Computed values

Task: estimate the r2SCAN+rVV10 shifted to the HSE06 gap result for orthorhombic TbTeI (space group Pmmn, no. 59).
Answer: long-wavelength refractive index 2.50, optical permittivity ε_opt 6.23, optical constant n at 589 nm 2.78, double refraction at long wavelengths 0.239, birefringence value (Δn) at λ = 589 nm 0.436 and direct optical absorption onset E_onset at 1 μm⁻¹ 2.75 eV